Calculated properties

Within WC+SOC, a (111)-oriented surface of fcc gold (slab thickness = 18.8 Å) is found to have an electronic density of states near the Fermi level (within about 0.2 eV) of 0.311 states/eV per atom. rutile tungsten dioxide (P4₂/mnm, #136) was studied in r²SCAN, where its electronic density of states near the Fermi level (within about 0.2 eV) equals 0.281 states/eV per atom.